DFT results

| Formula | Space group | Case | Functional | Result |
|---|---|---|---|---|
| CoPdCu | P-3m1 | +1.5% biaxial strain in the (0001) plane | PW91 | density of states within about 0.2 eV of the Fermi level 0.953 states/eV per atom; spin polarisation near the Fermi level -64.84 %; largest spin moment on one atom 1.800 μB |
| theta-Ga<sub>2</sub>Cu | - | - | DFT-PBE | density of states within about 0.2 eV of the Fermi level 0.285 states/eV per atom; mean Fermi velocity 10.36 10⁵ m/s |